First-principles data

At the HSE06 hybrid DFT level, a silver atom occupying an arsenic lattice site in arsenic selenide (As2Se3) in #12 (at the 4i position with 6 Se nearest neighbours at 2.68 Å on average) shows a shortest Ag–Se bond length, q = -4 of 2.60 angstrom and a displacement of Ag from the lattice site in charge state -4 of 0.66 angstrom.